Ti7Ag3Al4 (space group P4mm)
functional: LDA
calculated band gap: 0.0 eV

Y₂Fe₅Ni₅ (space group No. 38), +3% biaxial strain parallel to (001), zero out-of-plane strain
functional: PBE
calculated band gap: 0.0 eV